beta-Ga2O3 (C2/m, No. 12), oxygen vacancy paired with a carbon substitutional on oxygen, charge +1, spin 1/2, on the O site with 3 Ga at a mean 1.91 Å and the O site with 4 Ga at a mean 2.01 Å, about Cs symmetry, nucleus: Ga with 4 O at 1.82 to 1.86 Å, 4.47 Å from the atom with the most spin, mean of 2 alike by r2SCAN on HSE06 geometries (remark: this charge is never the stable one; the isotropic part lacks core polarization; in a test radical the isotropic part was over 25% off the all-electron value) => isotropic hf interaction constant a of ⁶⁹Ga 24.5 MHz, dipolar hyperfine coupling T(⁶⁹Ga) (A∥ = A_iso + 2T) 1.71 MHz